DFT results

AuP2Pd8 (C2/m, #12) by r²SCAN => average interband contribution to Im(ε) in the 800–2500 nm range 37
Lu2GeO5 (P21/c) by r²SCAN => C46 0.7 GPa
AgCd2GaSe4 (I-42m, #121) by r2SCAN+rVV10 => ratio of bulk modulus to shear modulus 3.64, speed of sound (longitudinal) 3.71 km/s, sound velocity vT (shear mode) 1.67 km/s, average speed of sound 1.88 km/s, Debye temperature 188 K, lower limit of lattice thermal conductivity 0.44 W/m-K
AgLaYZn (P4mm, #99) by r²SCAN => spectral width of the hyperbolic regime 0.00 eV, average interband contribution to Im(ε) in the 800–2500 nm range 39
Ag4GaMg (P4/mmm, #123) by r²SCAN => ρλ product along the least favorable axis 11.4 ×10⁻¹⁶ Ω m²
Ce3Pb4Sn3 (Cmmm) by r²SCAN => ρλ product along the least favorable axis 25.8 ×10⁻¹⁶ Ω m², spin polarisation of the current -1 %
Cl2IO2Rb (Cmcm, #63) by r2SCAN+rVV10 => average volume per atom 27 A^3/atom
Cu4Zn2Zr3 (P-3m1, #164) by r²SCAN => spectral width of the hyperbolic regime 0.00 eV, average interband contribution to Im(ε) in the 800–2500 nm range 41